P-doped 2H-MoS₂ (P63/mmc, 6.25% of S sites substituted, 2.3×10²¹ cm⁻³), periodically doped bulk layered solid, neutral dopants, cell held at the pristine r2SCAN+rVV10 size and shape, no spin-orbit interaction | LAK on r2SCAN+rVV10 geometries (remark: not checked against measurements) | valence-band shift ΔEv relative to the undoped crystal, aligned at the host cores 0.315 eV | spectral weight retained by the valence band edge 82 % | VBM weight on P 11 % | host-core-aligned shift of the conduction band minimum (CBM) with doping 0.056 eV | retained spectral weight at the conduction band minimum (CBM) 92 % | phosphorus character of the conduction band edge 0.6 %
a shorted capacitor of polar (Pca21) Hf0.5Zr0.5O2 (001) between Rh(110) electrodes, 8 cation planes thick, ordered alloy, fcc Rh strained to fit the film, abrupt single-domain model, polarization counted from cubic fluorite, polarized from bottom to top, with one O moved from the film's outermost layer into the electrode at the bottom interface, one per 79 Å², neutral cell | r2SCAN+rVV10 (remark: not checked against measurements; the moved atom left the layer that it was put in) | electrons transferred from defect to bottom-electrode atoms (Bader) -0.09 | Bader electron transfer ΔN (defect → top-electrode atoms) 0.05 | Bader charge of the moved O -0.85 e | depth of the moved O past the electrode's first metal plane -0.12 Å
*CH₃NH → *CH₃N + *H on the Al/Ni-terminated NiAl(110) facet | rev-vdW-DF2 (remark: not checked against measurements) | reaction energy for separately adsorbed reactants and products -0.26 eV
gaseous LaCp2Ph | PBE0-D3(BJ) | shortest La-C bond in the coordination sphere of the central atom 2.447 angstrom | upper end of the range of central La to ligand C distances 2.810 angstrom | intrinsic atomic orbital (IAO) charge of the central La atom 1.08 e | net atomic charge of the central lanthanum atom by Bader partitioning 1.85 e